DFT results

At the r2SCAN+rVV10 on rescaled rev-vdW-DF2 geometries level, a layer of atomic H on the Co/Si-terminated CoSi(100) surface (10.3 H atoms/nm²) (remark: the same calculation in rev-vdW-DF2 missed its lab check on pure metals; the slab may have a lower magnetic state; the clean slab may be magnetic; metastable, as a structure with two adatoms bonded lies lower) shows a mean adsorption energy per H atom (H taken from gaseous ½ H2, negative if exothermic) of -0.36 eV. At the HSE06 on r2SCAN geometries level, an extra Al atom in amorphous SiOₓ with x = 1.5 (charge +1, mean over cells) (remark: not checked against measurements; the glass is a bond-switching model) shows a barrier to migrate 10 Å from its lowest site of 2.05 eV. According to rev-vdW-DF2, cyclo[C(CHCH$_2$)CHCHCHCHCH]* on Ru(10$\bar{1}$5) (remark: this method missed its lab check on binding energies) has a harmonic free energy of adsorption at 10 Pa (200 °C) of -2.47 eV, a harmonic free energy of adsorption at 10 Pa (300 °C) of -2.17 eV and a harmonic free energy of adsorption at 10 Pa (400 °C) of -1.86 eV. At the r2SCAN+rVV10 level, Si_ad on free-standing ML 2H-WS$_2$ (remark: the carrier is lower when delocalised; such values missed their lab check) shows a transition level above valence band (0/-1) of 2.38 eV, a transition level below conduction band (0/-1) of -0.40 eV and a transition level relative to the vacuum level (0/-1) of -3.57 eV. According to HSE06 on r2SCAN geometries, an O atom (bonded to 2 In and 1 Zn; 3.18 Å from the defect) at an O vacancy holding one H (charge -1; as H on metal; the missing O was bonded to 1 In, 1 Ga and 1 Zn; nearest metals Zn at 1.6 Å, Ga at 2.0 Å, In at 2.5 Å, Ga at 3.2 Å and Zn at 3.7 Å) in reduced-density amorphous InGaZnO$_4$ (ρ = 4.75 g cm⁻³) (remark: such values missed their lab check; a learned potential made the glass; metals trap two of the electrons, and in HSE06 such forms are almost never as stable as charge +1) has a quadrupole coupling C_Q of ¹⁷O of 5.89 MHz. According to r2SCAN+rVV10, the band of the rock of NH2 bonded to Si (the higher in wavenumber of 2 such; 5 modes per cell) at the reacting site after the step N-MoF5* + N2H4 → N-MoF4(NHNH2)* + HF (earlier: MoF6 binds at N-H and loses F as HF; one surface proton had also moved) on NH$_2$/NH-terminated β-Si$_3$N$_4$(0001) (6.0 NH$_2$ nm⁻², 6.0 NH nm⁻²) (1.5 nm² cell) (remark: not checked against measurements; the product may have lower forms; less sure, as it couples to atoms that were held) has an infrared intensity (per cell, field normal to the surface) of 13 km/mol. At the ωB97M-V/SMD//B3LYP-D4 level, the solution-phase reaction HF + SiH(OH)(SiH$_3$)$_2$ → SiHF(OH)(SiH$_3$) + SiH$_4$ (solvent: water) (undissociated molecules at 1 mol/L in pure water, no explicit solvent) (remark: checked against only a few measurements; the continuum hydrates HF too weakly) shows a Gibbs energy of reaction at 25 °C of -144.6 kJ/mol and an electronic energy of reaction of -139.3 kJ/mol. At the LAK on r2SCAN geometries level, an O atom (bonded to 1 In and 2 Ga; 3.56 Å from the defect) at an O vacancy (charge 0; the missing O was bonded to 1 In and 2 Ga; nearest metals In at 1.6 Å, Ga at 1.7 Å, Ga at 2.9 Å, In at 3.1 Å and Zn at 3.4 Å) in a-InGaZnO (In:Ga:Zn = 1:2:1) (remark: such values missed their lab check; a learned potential made the glass; includes a lasting rearrangement of the glass) shows a quadrupole coupling C_Q of ¹⁷O of 4.75 MHz. According to ωB97M-V//ωB97X-D3(BJ), [Te(SH)]⁺ → [SH]⁺ + Te (gas phase) (remark: not checked against measurements; a ground state's spin is unsure) has a dissociation energy at 0 K of 4.11 eV. At the transition-state theory on rev-vdW-DF2//r2SCAN+rVV10 level, the reaction [C2H5O]* + MoCl5 → Cl* + [C2H5O]MoCl4 at a full inhibitor layer of ethanol (bound by EtOH + OH* → C2H5O* + H2O; 3.4 per nm²) on a-SiO$_2$ slab with 4.1 surface OH per nm² (1.45 nm² cell, gas at 10 Pa) (remark: not checked against measurements; one patch of a glass that a learned potential made; the slab has a lower form; with estimated vibrations) shows a Arrhenius activation energy of the reaction from the adsorbed state (400 °C) of 1.02 eV, a log10 of the rate constant of the reaction from the adsorbed state in s⁻¹ (400 °C) of 3.5, a log10 of the reverse rate constant in s⁻¹ (400 °C) of 4.0 and a log10 of the reaction probability per collision (400 °C) of -10.0. According to RPBE//r2SCAN+rVV10, the reaction HfCp(NMe2)3 → Hf(C5H5)(NMe2)2* + NMe2* (HfCp(NMe2)3 = (cyclopentadienyl)tris(dimethylamido)hafnium) on bare Mo(110) slab (1.12 nm² cell) (remark: r2SCAN+rVV10 missed its lab check on barriers; crowded by its periodic images) has an activation barrier (from the adsorbed state) of 0.66 eV and a transition-state energy (relative to the separated reactants) of 1.02 eV. At the r2SCAN+rVV10//rev-vdW-DF2 level, C$_2$H$_2$(ads) → 2 CH(ads) on Rh(111) (remark: the same calculation in rev-vdW-DF2 missed its lab check; the slab's lower magnetic state isn't used) shows an activation barrier from the adsorbed reactant of 0.65 eV and an energy of the transition state relative to the gas-phase reactant of -2.50 eV. According to r2SCAN-D4//ωB97X-D3(BJ), the gas-phase DEA reaction RuCl(CO) + e⁻ → Ru(CO)⁻ + Cl (remark: not checked against measurements; a ground state's spin is unsure) has a thermochemical threshold energy at 0 K of 2.41 eV. At the r2SCAN+rVV10 level, a self-standing TiO$_2$(100) film of 6 cationic layers derived from the bulk brookite structure (indexed on a 9.2 × 5.4 × 5.1 Å cell, with 1 × (O replaced by 2 F) on each face per 28 Å² cell) (remark: not checked against measurements; the k-mesh can miss a band edge) shows an electron affinity (from the bulk band edge, mean of both faces) of 6.00 eV. According to r²SCAN, Au (Fm-3m) (in shear on (110) along [001], other stresses relaxed) (remark: past the first instability in r2SCAN) has a volume change (at 10.5% shear strain) of 0.8 %, a volume change (at 12.2% shear strain) of 1.1 %, a volume change (at 14% shear strain) of 1.4 %, a volume change (at 15.8% shear strain) of 1.8 % and a volume change (at 17.5% shear strain) of 2.1 %. At the DD-r2SCAN level, Co on Hf's site in monoclinic HfO2 (P21/c) (in its lowest form at each charge) (remark: not checked against measurements) shows a relaxation volume (charge -2, Fermi level at the valence band top) of 3.6 Å³ and a relaxation volume (charge -2, Fermi level at the conduction band bottom) of 1.1 Å³. According to r2SCAN+rVV10, fluorinated α-Al$_2$O$_3$(0001) (15.3 bridging F/nm²) after adsorption of 2.9 HF/nm² (1.37 nm² cell) (remark: a rebuilt layer, which a real surface needn't reach; from a provisional projection) has a mean H-O ICOHP (added H bonded to 1 O) of -9.11 eV and a mean H-O bond order ICOBI (added H bonded to 1 O) of 0.74. At the r2SCAN+rVV10 level, tetragonal (P42/nmc) Hf0.5Zr0.5O2 with La on 12.5% of the cation sites, Ge on 6.25% of the cation sites and compensating vacancies on 3.12% of the O sites (stress-free, one quasi-random Hf13Zr13La4Ge2O62 cell) (remark: this method missed its lab check; the tetragonal cell is distorted, and is tetragonal only on average) shows an energy relative to the polar Pca21 phase of -28.5 meV per formula unit. At the r2SCAN+rVV10 level, the reaction Si2H6(g) → Si2H5* + H* (dissociative adsorption) at the two atoms of one dimer (bare Si and bare Si) on Si(001)-(2×1) with all other surface sites capped by Cl (2.36 nm² cell) (remark: this method missed its lab check on barriers) shows an activation barrier (from the adsorbed state) of 0.26 eV, a transition-state energy (relative to the separated reactants) of -0.44 eV and a reverse barrier of 2.03 eV. According to r²SCAN, Ru on Ga's site in wurtzite GaN (P63mc) (net spin 1 μB at charge 0 and 2 μB at charge -1, in a metastable form at charge -1) (remark: the carrier changes its orbital on the way; one charge would lose its carrier to a band; from an extrapolated curve; such barriers missed their lab check, and real ones can be far lower) has a classical capture barrier from the configuration-coordinate curves (hole capture at charge -1) of 1.84 eV. According to rev-vdW-DF2, C$_2$H$_6$ adsorbed on the N/Ti termination of TiN(100) has a zero-point energy change on adsorption of 0.01 eV, a net Bader charge on the adsorbate of -0.04 e, a work function change on adsorption (one adsorbate per 1.07 nm²) of -0.16 eV and a highest harmonic wavenumber of the adsorbate of 3014 cm-1. At the r2SCAN+rVV10 level, an m-ZrO$_2$ (001) slab in vacuum (P21/c, 6 cation layers) (with 2 × (O added as a peroxide) on each face per 27 Å² cell) (remark: the same calculation in HSE06 missed its lab check; the k-mesh can miss a band edge) shows an ionisation energy (from the bulk band edge, mean of both faces) of 8.81 eV. According to LAK on r2SCAN geometries, an O atom (bonded to 1 In and 2 Ga; 3.00 Å from the defect) at an O vacancy holding one H (charge +1; as H on metal; the missing O was bonded to 1 In and 2 Ga; nearest metals Ga at 1.8 Å, Ga at 2.2 Å, In at 2.5 Å, Ga at 2.8 Å and In at 3.6 Å) in In-Ga-O in the amorphous phase (In:Ga at. ratio 1:1) (remark: such values missed their lab check; a learned potential made the glass) has a quadrupole coupling C_Q of ¹⁷O of 4.87 MHz. According to PBE0-D3(BJ)/SMD//B3LYP-D4, the Si–O bond-breaking reaction of water with Si(OH)F$_2$-OSiH$_3$ (a cluster mimicking SiO$_2$) promoted by aqueous ethane-1,2-diamine (3 further explicit waters, etchant at 1 mol/L, associative path) (remark: this method missed its lab check) has a Gibbs energy barrier at 25 °C (largest rise from the reactants or any minimum reached first, even off the path) of 41.5 kJ/mol and a log10 of the Eyring rate per bond in s⁻¹ (25 °C, 1 mol/L of etchant) of 5.5. At the harmonic transition-state theory on RPBE//rev-vdW-DF2 level, the elementary step Ni(CH$_3$NC(CH$_3$)NCH$_2$)(ads) → Ni(ads) + CH$_3$NC(CH$_3$)NCH$_2$(ads) on the mixed Ni/Si-terminated NiSi(111) surface (remark: the saddle has no imaginary mode on a rigid slab) shows a log10 of the forward rate constant in s⁻¹ (200 °C) of -0.3, a log10 of the forward rate constant in s⁻¹ (300 °C) of 1.8, a log10 of the forward rate constant in s⁻¹ (400 °C) of 3.3 and a log10 of the backward rate constant in s⁻¹ (300 °C, per site at unit coverages) of 5.8. According to harmonic transition-state theory on r2SCAN+rVV10//rev-vdW-DF2, Ta(NH$_3$)Cl$_2$* → TaCl$_2$* + NH$_3$* on the N-terminated ε-TaN(10$\bar{1}$1) surface (remark: the same calculation in rev-vdW-DF2 missed its lab check on barriers; the barrier may be too low, as DFT didn't follow the whole path) has a log10 of the forward rate constant in s⁻¹ (200 °C) of 8.1, a log10 of the forward rate constant in s⁻¹ (300 °C) of 8.8, a log10 of the forward rate constant in s⁻¹ (400 °C) of 9.4 and a log10 of the backward rate constant in s⁻¹ (300 °C, per site at unit coverages) of 4.0. At the r2SCAN + T-matrix and Boltzmann transport level, Au on Ge's site in zinc-blende GeSi (F-43m) (ordered model, charge -1, no free-carrier scattering, 1e20 defects/cm³) (remark: this method missed its lab check on dopants that give free carriers; rough, as its electronic state depends on the k-points; the real, disordered material conducts heat much less well; sensitive to a small gap between the defect's levels) shows a lattice thermal conductivity at 200 K of 35.2 W/(m K), a lattice thermal conductivity at 400 K of 23.0 W/(m K) and a lattice thermal conductivity at 600 K of 18.2 W/(m K). According to r2SCAN + Boltzmann transport with a constant relaxation time, La3Ni3Zn (Cmcm) (r2SCAN structure, axes a < b < c) (remark: this method missed its lab check on Hall coefficients for a constant mean free path; a component's sign depends on the scattering that is assumed) has an ordinary weak-field Hall coefficient at 295 K (negative if electron-like) (field along a) of -4.68 ×10⁻¹⁰ m³/C, an ordinary weak-field Hall coefficient at 295 K (negative if electron-like) (field along b) of -0.964 ×10⁻¹⁰ m³/C, an ordinary weak-field Hall coefficient at 295 K (negative if electron-like) (field along c) of -2.81 ×10⁻¹⁰ m³/C and an ordinary weak-field Hall coefficient at 295 K (negative if electron-like) (averaged over directions) of -2.82 ×10⁻¹⁰ m³/C. According to LDA on r2SCAN+rVV10 geometries, the (21$\bar{3}$0) 180° domain wall in wurtzite ZnO (an IDB* with a kink every 2½ cells, whose step moves those kinks, at +1% biaxial strain across the polar axis) (remark: not checked against measurements) has a wall energy of 198.7 mJ/m² and a barrier for the whole wall to move one step of 83.5 mJ/m². According to r2SCAN + transition-state theory with r2SCAN vibrations, the silicon vacancy defect on the (011)-oriented surface of MnP-type RhSi terminated by Si atoms (ideal cut, lowest-energy termination) (remark: this method missed its lab check on pure metals' adatoms) has a log10 of the defect's own diffusion coefficient in cm²/s at 300 °C (along [100]) of -22.0, a log10 of the surface mass-transport diffusivity δD in cm³/s at 100 °C (along [100], stoichiometric crystal) of -58.4, a log10 of the surface mass-transport diffusivity δD in cm³/s at 300 °C (along [100], stoichiometric crystal) of -40.7 and a log10 of the surface mass-transport diffusivity δD in cm³/s at 400 °C (along [100], stoichiometric crystal) of -35.8. At the ωB97M-V//r2SCAN+rVV10 level, the reaction GaCl3(TMEDA)* + 3 H* (on O) → Ga vacancy holding 3 H + GaCl3(TMEDA)(g) (TMEDA = tetramethylethylenediamine) at a top Ga atom (originally bonded to 3 O) on bare β-Ga2O3(010) (1.37 nm² cell) (remark: not checked against measurements; a state may be metastable; the surface is metastable, as it has a lower form) shows a desorption energy of the etch product of 3.00 eV. According to rev-vdW-DF2, CH$_2$OH* → CH$_2$* + OH* on Al/Ir-terminated IrAl(110) (remark: this method missed its lab check) has an activation barrier from the adsorbed reactant of 0.45 eV.